Computed values

Sr2PbO4-type SnCd₂O₄, r²SCAN-relaxed geometry; G0W0 from r2SCAN; theoretical minimum direct energy gap: 2.20 eV
CaPtO3 (Cmcm); MS2; formation energy from the elements: -1.7 eV/atom